Simulation summary

Hf2SrBaO6 (P4/mmm), uniaxially strained by +2.4% along [001], zero transverse strain by PBEsol => electron effective mass m* 0.47 m_0
Cd2SeTe (P3m1) by MACE-MPA-0 (machine-learned potential) => atomic volume 33.5 Å^3/atom
GaSe, ultrathin sheet by PBEsol => CBM depth below vacuum 3.74 eV
Mo2SSe3 (P3m1), (0001)-plane biaxial strain: +1.5% by LDA => strain energy per atom 6.230 meV per atom, ⟨σ∥⟩ (tension positive) 3.584 GPa